Calculated properties

- reaction 2 RuCl4(g) + 7 SiH4(g) → Ru2Si3(s) + 4 SiCl2(g) + 14 H2(g): rev-vdW-DF2 (remark: this method missed its lab check, putting depositions too far uphill) electronic reaction energy -8.24 eV, reaction free energy with each gas at 1 bar (200 °C) -13.70 eV, reaction free energy with each gas at 1 bar (300 °C) -14.72 eV, reaction free energy with each gas at 1 bar (400 °C) -15.77 eV